Calculated properties

Formula & Space group & Case & Method & Remark & Principal component of A(¹⁷O) with the smallest absolute value [MHz] & ¹⁷O principal hyperfine coupling constant (middle by magnitude) [MHz] & Largest-magnitude principal value of the ¹⁷O hyperfine tensor [MHz] & Core-polarization contribution to the ¹⁷O isotropic hyperfine coupling constant [MHz] \\
\hline
low quartz (silica) & - & O vacancy defect adjacent to a B-on-Si substitution, charge 0, spin 1/2, about C1 symmetry, nucleus: O with 1 B at 1.37 Å and 1 Si at 1.62 Å, 4.02 Å from the atom with the most spin & HSE & - & -3.15 & -3.18 & -5.12 & 0.30 \\
sapphire (aluminum oxide) & - & C-on-O substitution, charge -1, spin 1/2, about C2 symmetry, nucleus: O with 4 Al at 1.85 to 1.96 Å, 2.73 Å from the atom with the most spin, mean of 2 alike & HSE & - & -25.2 & -25.3 & -42.0 & 3.97 \\
hafnia (HfO2) & Pca2_1 & O interstitial, charge -1, spin 1/2, about C1 symmetry, nucleus: O with 1 O at 2.00 Å and 4 Hf at 2.07 to 2.88 Å, part of the defect and with the most spin & HSE & this charge is never the stable one; the electron may be partly the host's own & 26.0 & 27.2 & -246 & 78.4 \\
rutile tin dioxide & - & Fe-on-Sn substitution, charge 0, spin 2, about D2h symmetry, nucleus: O with 3 Sn at 2.05 to 2.07 Å, 4.69 Å from the atom with the most spin, mean of 2 alike & HSE & - & -1.42 & -1.45 & -2.54 & 0.22 \\